| Compound | Space group | Method | V/N [Å3/atom] |
|---|---|---|---|
| tetragonal Sc2Ga4YAlN8 | I-4m2, #119 | PBEsol | 12.7 |
| monoclinic TaNb2W3C5 | Cm, #8 | r²SCAN | 11.7 |